DFT results

At the PBE+D3(BJ) level, ordered In0.25Ga0.75Se0.25S0.75 in P3m1, trigonal ((0001) plane strained biaxially by +1.6%, remaining dimensions unchanged) shows a calculated bandgap energy of 0.84 eV. At the LAK level, SnTiO2Se in Pmm2, orthorhombic (pressure: 10 GPa) shows a calculated bandgap energy of 0.00 eV. In the lab, FeSe2 (Pnnm) shows a band gap of 0.9 eV. According to HSEsol, marcasite-type FeSe2 in Pnnm (remark: doubtful: the step to a band edge, which was taken from another method's bands, may not hold here) has a calculated bandgap energy of 1.55 eV. At the HSEsol level, ordered AlP0.5Sb0.5 in P-4m2, tetragonal shows a calculated bandgap energy of 1.20 eV.